First-principles data

PBEsol predicts that KPbBr$_3$ (Cmcm, orthorhombic) has a volume of 34 Å³/atom.